First-principles data

## gallium arsenide (GaAs) in F-43m, No. 216, ordered substitutional alloy with Ge occupying 1/8 of the Ga sites, neutral Ga7GeAs8 cell of symmetry F-43m
r²SCAN results
remark: good to about 1 Å³
volume difference from the pure host crystal per germanium atom: 6.9 Å³